orthorhombic Pd3O4 in Cmmm | PBEsol+DMFT | maximum long-time d-shell magnetic moment in the paramagnetic phase: 1.568 μ_B | maximum instantaneous local moment of a d shell: 1.704 μ_B
monoclinic Hf2VS2Se3Te in Cm | PBEsol+DMFT | maximum long-time d-shell magnetic moment in the paramagnetic phase: 1.098 μ_B | maximum instantaneous local moment of a d shell: 2.039 μ_B | quasiparticle mass renormalisation: 2.033